crystal  space group  system  theory  remark  result
stannite Cu2CdGeS4  -  -  r²SCAN  -  percent change of axes for 1 percent of volume (a) 0.30; percent change of axes for 1 percent of volume (c) 0.41
TlSmS2  R-3m, no. 166  holes in the valence band  r2SCAN+SOC  -  Seebeck coefficient at 300 K (doping 1e+18 per cm³) 367 μV/K; Seebeck coefficient at 300 K (doping 1e+19 per cm³) 181 μV/K; Seebeck coefficient at 300 K (doping 1e+20 per cm³) 56 μV/K
Cu2HgI4  P-42m  -  r2SCAN+rVV10 and r2SCAN  -  largest shear thickness coupling k2 8.4 %; largest clamped film e31f 0.31 C/m²; largest harvesting figure 1.1 GPa
SiBiP  P3m1, no. 156  -  r2SCAN+rVV10  has imaginary modes; without LO-TO splitting  highest zone-center phonon frequency 488 cm⁻¹